DFT results

Formula, Space group, System, Functional, Result
hexagonal CuSnO3, P63/mmc, -, r2SCAN+U, formation energy -1.21 eV/atom
monoclinic YBiIrO5, C2/m, -, r2SCAN+rVV10, net magnetic moment 0.00 μB/atom
cubic MoO, Pm-3m, "double counting: following, bands: r2scan, kelvin: 600", r2SCAN+DMFT at 600 K, "magnetic ions' share of the states at the poorer edge of the gap by DMFT, taken as 0 if there is no gap or a wide band sets it 0.00 %"
BeMn2F6, I41/acd, "double counting: following, bands: r2scan, kelvin: 600", "r2SCAN+DMFT at 600 K, paramagnetic", gap of the paramagnet by DMFT 7.0 eV; paramagnet's largest lasting local moment along one axis by DMFT 4.94 μB; largest instantaneous local moment along one axis by DMFT 4.94 μB